Computed values

Formula & Space group & System & Functional & Remark & Result \\
\hline
monoclinic HfO2 & P21/c & Al on Hf's site next to W on Hf's site, charge 0, spin 1/2, about C1 symmetry, nucleus: Hf with 7 O at 2.03 to 2.31 Å, 3.49 Å from the atom with the most spin & PBEsol on HSE06 geometries & hardly checked against measurements for such a metal; the isotropic part lacks core polarization & isotropic ¹⁷⁷Hf hyperfine coupling a 8.44 MHz; axial ¹⁷⁷Hf hyperfine coupling b (A∥ = a + 2b) -0.22 MHz \\
MgSiO₃ in the amorphous state & - & reaction Mg-O + NH3 → Mg-NH2 + H-O of one molecule with one Mg-O bond, in the reaction product, at one Mg–O bond (1.91 Å) selected for a low-lying transition state, attacked Mg with 5 O neighbours, leaving O with 1 Si and 2 Mg neighbours at 88° and 170° to the bond & r2SCAN+rVV10 & a learned potential made the glass; other bonds change too; the attacked bond doesn't fully break & Bader charge of the attacked Mg 1.71 e; Bader charge of the leaving O -1.54 e; Bader charge of the molecule's N -1.51 e; Bader charge of the transferred H 0.67 e \\
first transition state in the aqueous acid hydrolysis of the Al-P bond of Al(OH)₂(H₂O)-PH₂ (a cluster model of AlP) with H₃O⁺ & - & 3 further explicit waters, etchant at 1 mol/L, hydrolysis; at this point: 2 H transfers & B3LYP-D4/C-PCM & - & Al-P distance (bond to the leaving group) 2.384 Å; magnitude of the imaginary frequency 1147 cm-1 \\
amorphous In-Ga oxide (In:Ga = 3:1) & - & O atom (bonded to 4 In; 2.61 Å from the defect) at an O vacancy holding two H (charge 0; as two H on metals; the missing O was bonded to 4 In; nearest metals In at 2.2 Å, In at 2.2 Å, In at 2.2 Å, In at 2.4 Å and In at 3.7 Å) & HSE06 on r2SCAN geometries & such values missed their lab check; a learned potential made the glass & quadrupole coupling C_Q of ¹⁷O -3.28 MHz \\
stepped silicon (001)-(2×1) surface, rebonded SB edge structure, all other surface sites capped by H & - & reaction GeCl4(g) → GeCl3* + Cl* (dissociative adsorption) at the two atoms of the upper terrace's last dimer (bare Si and bare Si), 4.73 nm² surface cell & rev-vdW-DF2//r2SCAN+rVV10 & r2SCAN+rVV10 missed its lab check on barriers & activation barrier (from the adsorbed state) 0.13 eV; transition-state energy (relative to the separated reactants) -0.24 eV; reverse barrier 2.83 eV; overall barrier (largest rise from any state to a later one) 0.13 eV \\
near-interface V_O in a Hf₀.₅Zr₀.₅O₂/SiO₂/Si(001) heterostructure & - & within the amorphous Hf₀.₅Zr₀.₅O₂ layer, at a distance of 1.7 Å from its first boundary with SiO₂ (interface 2), site with 3 nearest-neighbor Hf & TASK & one site in one model; not converged with the cell's size; a lower structure may be missing; the same calculation in HSE06 missed its lab check & effective correlation energy U (charge +1) 0.03 eV \\
amorphous oxide of Ga and Zn in the atomic ratio 2:1 & - & Ga atom (bonded to 4 O; 3.73 Å from the defect) at an O vacancy holding one H (charge +1; as H on metal; the missing O was bonded to 2 Ga and 1 Zn; nearest metals Ga at 1.8 Å, Zn at 2.1 Å, Ga at 2.7 Å, Ga at 3.6 Å and Ga at 3.6 Å) & HSE06 on r2SCAN geometries & such values missed their lab check; a learned potential made the glass & quadrupole coupling C_Q of ⁷¹Ga 20.9 MHz \\
α-cristobalite SiO2(101) with 4.9 single silanols per nm² & - & band of the bend of OH bonded to Si (the lower in wavenumber of 2 such; one mode per cell) at the reacting site after the step O-Ru(C5H5)* + H2O + H2O → O-Ru(OH)* + CpH + H2O (earlier: RuCp2 binds at O-H and loses Cp as CpH), 1.6 nm² cell & rev-vdW-DF2 & such values missed their lab check in r2SCAN+rVV10; the product may have lower forms & harmonic wavenumber 951 cm-1 \\
tantalum monocarbide & Fm3̄m & one extra Ge atom, having replaced one C by kick-out, that C pushed off its site & DFT-r2SCAN & - & Bader charge of Ge -0.66 e; magnetic moment of Ge 0 μB; relaxation volume 22.2 Å³; shortest Ge-C distance 1.93 Å; shortest Ge-Ta distance 2.46 Å \\
SiH₂Br₂ adsorbate on the Si-terminated (021) surface of ZrSi₂ (axis setting c < a < b) & - & - & rev-vdW-DF2 & - & shortest bond from adsorbate Si to surface Zr 3.27 Å; shortest bond from adsorbate H to surface Zr 2.12 Å; longest Br-Si bond length within the adsorbate 2.24 Å; longest Si-H bond length within the adsorbate 1.53 Å \\
amorphous oxide of In and Ga in the atomic ratio 1:1 & - & O atom (bonded to 1 In and 2 Ga; 3.94 Å from the defect) at interstitial H (charge -1; as H on metal; nearest metals Ga at 1.5 Å, Ga at 1.7 Å, Ga at 2.9 Å, In at 3.0 Å and In at 3.3 Å) & HSE06 on r2SCAN geometries & such values missed their lab check; a learned potential made the glass; usually not the lowest form at this charge; the sign means little, as η is near 1 & quadrupole coupling C_Q of ¹⁷O -5.41 MHz \\
gaseous LiF & - & name: lithium fluoride & binary-encounter-Bethe (BEB) theory on G0W0 levels//ωB97X-D3(BJ) & not checked against measurements & electron-impact ionization rate coefficient (Maxwellian electrons, kT = 2 eV) 7.3e-17 m³/s; electron-impact ionization rate coefficient (Maxwellian electrons, kT = 3 eV) 6.6e-16 m³/s; electron-impact ionization rate coefficient (Maxwellian electrons, kT = 5 eV) 4.4e-15 m³/s; electron-impact ionization rate coefficient (Maxwellian electrons, kT = 10 eV) 2.2e-14 m³/s \\